Computed values

With RPBE at r2SCAN's lattice, we obtain for Mg on Si's site next to Si on C's site in 4H-SiC (P63mc) (4H polytype, charge 0, C3v symmetry, local vibrational mode: the 2nd highest of 2, mostly of atoms other than the defect's Mg, 2-fold degenerate, in a phonon gap) (remark: its lab check passed, but had no case like this) a harmonic frequency of 635 cm^-1.

Calculations on the gas-phase dissociative ionization e⁻ + GeCl2(NMe2)2 → GeCl2(NMe2)⁺ + NMe2 + 2 e⁻ with ωB97M-V//ωB97X-D3(BJ) (remark: not checked against measurements) yield a reaction threshold energy from thermochemistry at 0 K of 10.37 eV.

Calculations on the N–C complex (N_{O}–C_{O}) in low quartz (silicon dioxide) (C1 geometry, q = +1) with DFT-r2SCAN yield a C–N bond length at the defect of 1.333 Å and a net integrated spin magnetization of 0 μ_B.

With r2SCAN+rVV10, we obtain for a free-standing (100) film of 6 cation layers cut from polar orthorhombic (Pca21) HfO2 (polar axis c, at +1.5% biaxial strain, bare) (remark: not checked against measurements; it may have no barrier to the lower form; only metastable) a separation of cation layers 1 and 2 (layer 1 outermost, mean of the two faces) of 2.622 Å, a separation of cation layers 2 and 3 (layer 1 outermost, mean of the two faces) of 2.614 Å and a separation of cation layers 3 and 4 (layer 1 outermost, mean of the two faces) of 2.605 Å.

Calculations on the elementary step *NO → *N + *O on the Ni/Si-terminated (111) surface of NiSi with r2SCAN+rVV10//rev-vdW-DF2 (remark: not checked against measurements) yield a reaction energy with each species adsorbed separately of -2.74 eV.

With ωB97X-D3(BJ), we obtain for gaseous IrCl(CO)3⁻ (doublet, anion of: tricarbonylchloroiridium) a stockholder (Hirshfeld) charge on Ir of -0.11 e, a stockholder (Hirshfeld) charge on Cl of -0.39 e, a lowest CO ligand charge (Hirshfeld) of -0.17 e, a maximum Hirshfeld partial charge among the CO ligands of -0.16 e, a Hirshfeld atomic spin population of iridium of 0.20 and a Hirshfeld atomic spin population of chlorine of 0.05.

Calculations on an In atom (bonded to 6 O; 3.79 Å from the defect) at an O vacancy (charge +2; the missing O was bonded to 1 In and 3 Zn; nearest metals Zn at 1.9 Å, Zn at 2.1 Å, In at 2.6 Å, Zn at 2.9 Å and Ga at 3.3 Å) in amorphous InGaZnO4 (cooled at 270 K/ps) with LAK on r2SCAN geometries (remark: such values missed their lab check, which had only other elements; a learned potential made the glass; includes a lasting rearrangement of the glass; the sign means little, as η is near 1) yield a ¹¹⁵In C_Q of 202 MHz.

Calculations on surface decomposition of N(CH₃)₂* to CH₃NCH₂* + H* on the Si termination of tetragonal-phase WSi₂(112) with rev-vdW-DF2 yield a C-H bond length in the transition state (breaking bond) of 1.75 Å, a TS imaginary mode frequency with a frozen slab (absolute value) of 705 cm^-1, a net atomic Bader charges summed over the adsorbate in the transition state of -0.76 e and a ZPE difference between transition state and initial state of -0.16 eV.

With HSE06 ΔSCF on r2SCAN+rVV10 geometries, we obtain for a surface Si atom (bonded to H and 2 Si, and to C of the adsorbate; 1.4 Å below the adsorbate-free surface's top heavy atom) beside reacted acetylacetone (enol) (inserted into a surface Si-Si bond) on Si(100)-(2×1) slab with one OH at the same end of every dimer in a row and one H at the opposite end (adsorption density 0.85 nm⁻²) (remark: other products may be lower) a Si 2p3/2 core ionization energy (relative to the vacuum level of the surface with no adsorbate, calibrated using one experimental peak) of 104.13 eV and a binding energy offset of the silicon 2p3/2 photoemission peak from the substrate's own peak of 0.44 eV.

With r2SCAN + SOC + Boltzmann transport with a constant mean free path, we obtain for LaPt4Ge12 (Im-3) (r2SCAN structure) (remark: the same calculation in r2SCAN missed its lab check) a low-field Hall coefficient R0 at T = 295 K of 2.73 ×10⁻¹⁰ m³/C.

With PBE0-D3(BJ) on r2SCAN+rVV10 geometries, we obtain for the reaction Si-O + HCl → Si-Cl + H-O of one molecule with one Si-O bond in methyl-terminated OSG (SiCOH) with Me/Si ≈ 0.33 (Si₃₀C₁₀O₅₅H₃₀ cell) (at the bond with the lowest TS energy found) (remark: barely checked against measurements; the glass is a bond-switching model; probably about 0.2 eV too low, to judge by coupled cluster on molecules) an energy barrier relative to the most stable pre-reaction complex at the bond of 1.20 eV.

With ωB97X-D3(BJ), we obtain for the vapor-phase conversion of Co(CO)₂(NO) into CoH(CH₃)(CO)₂(NO) via CH₄ oxidative addition a length of the reacting C–H bond in the second reactant of 1.10 Å, a Mayer bond order of the reacting C-H bond in the second reactant of 1.00 and a Hirshfeld charge of the carbon atom in the second reactant of -0.17 e.